Calculated properties

[TM] TaCu2 [Fmmm] (remark: doubtful: the cell isn't fully relaxed): density of states N(E) averaged over approximately E_F ± 0.4 eV = 0.741 states/eV per atom
[r²SCAN] InZn5V2 [C222]: volume = 16 Å^3/atom
[HSE] TiAl3-type Pd3In [I4/mmm]: volume = 16 Å^3/atom
[RS-DDH] half-Heusler PtTiGe, ε_biax = -0.8% in the (001) plane: calculated lowest direct band-gap energy E_dir = 2.165 eV
[GGA-PBEsol] Ba2SrAs2O8 [R-3m]: formation energy per atom = -2.4 eV/atom
[r²SCAN] Nb9Fe2Ru [C2/m], -1% biaxial strain in the (001) plane: density of states N(E) averaged over approximately E_F ± 0.4 eV = 0.681 states/eV per atom, E(ε) − E(0) = 3.210 meV atom⁻¹, half-trace of the in-plane stress tensor (compression negative) = -3.171 GPa
[r2SCAN+SOC] Ga2InBP3Sb [Amm2]: volume = 21 Å^3/atom
[MACE-MPA-0 (machine-learned potential)] K3ClBr2 [P-3m1]: lowest Γ-point phonon frequency excluding acoustic modes (imaginary reported as negative) = 51.90 cm⁻¹